[N12] rhombohedral Nb2VWC3 in R3m, neutral Nb self-interstitial, pure-element reservoirs, 28-atom supercell (remark: doubtful: it includes the strain energy of another functional's geometry): formation energy E_f = 3.3 eV
[rev-vdW-DF2] tetragonal La2Ir4RhGe3 in P-4m2, neutral La-on-Ir antisite defect (site 3 of 3), pure-element reservoirs, 30-atom supercell (remark: doubtful: it includes the strain energy of another functional's geometry): formation energy E_f = 1.7 eV
[PBEsol] rock-salt YSe in Fm-3m, neutral Y vacancy, 32-atom cell, Se-rich: formation energy E_f = -2.8 eV
[optB88-vdW] triclinic Hf6C3N2O in P-1, neutral Hf vacancy (next to 3 C and 3 N), pure-element reservoirs, 36-atom supercell (remark: doubtful: it includes the strain energy of another functional's geometry): formation energy E_f = 4.5 eV
[MS-B86bl] trigonal Zr2CN in P3m1, neutral Zr vacancy (site 3 of 6), pure-element reservoirs, 36-atom supercell (remark: doubtful: it includes the strain energy of another functional's geometry): formation energy E_f = 5.9 eV
[rMS-RPBEl] InGa2Sn in P4/nmm, neutral Sn vacancy, 32-atom cell, from the pure elements (remark: doubtful: it includes the strain energy of another functional's geometry): formation energy E_f = 0.2 eV
[AM05] monoclinic Cd2ZnSSe2 in Pm, neutral Cd vacancy (site 1 of 4), pure-element reservoirs, 48-atom supercell (remark: doubtful: it includes the strain energy of another functional's geometry): formation energy E_f = 3.3 eV
[MACE-MPA-0 (machine-learned potential)] rutile-type zirconium(IV) oxide in P42/mnm, neutral O vacancy, supercell size: 24 atoms, chemical potential limit: O-rich: formation energy E_f = 6.0 eV
[SevenNet-l3i5 (machine-learned potential)] cubic Fe2AlGe in Pm-3m, neutral Al-on-Fe antisite defect, pure-element reservoirs, 32-atom supercell: formation energy E_f = 1.6 eV
[HSE06] monoclinic La2Sn5 in P2/m, neutral La vacancy (10-fold site), supercell size: 28 atoms, chemical potential limit: La-rich (remark: doubtful: it includes the strain energy of another functional's geometry): formation energy E_f = 3.9 eV
[HSE06+D3(BJ)] trigonal Bi2SbSe3 in P-3m1, neutral Bi self-interstitial, pure-element reservoirs, 36-atom supercell (remark: doubtful: it includes the strain energy of another functional's geometry): formation energy E_f = 1.5 eV
[WC] cubic ZrRh2Cu in Fm-3m, neutral Zr vacancy, pure-element reservoirs, 32-atom supercell (remark: doubtful: it includes the strain energy of another functional's geometry): formation energy E_f = 4.8 eV
[GAM] rhombohedral Sn2GeSi3N8 in R3m, neutral Sn vacancy (4-fold site), pure-element reservoirs, 28-atom supercell (remark: doubtful: it includes the strain energy of another functional's geometry): formation energy E_f = 5.6 eV
[r2SCAN] orthorhombic CoNi3Si8 in Fmmm, neutral Si-on-Ni antisite defect (site 1 of 2), pure-element reservoirs, 24-atom supercell: formation energy E_f = 3.9 eV
[HSE06] tetragonal Sr2AgZn in P4/mmm, neutral Zn vacancy, pure-element reservoirs, 32-atom supercell (remark: doubtful: it includes the strain energy of another functional's geometry): formation energy E_f = 0.5 eV
[r2SCAN] UNi2Sn in Fm-3m, neutral Sn vacancy, 32-atom cell, from the pure elements (remark: doubtful: the cells may be in different spin or electronic states, so their differences needn't come from the stated change): formation energy E_f = 0.0 eV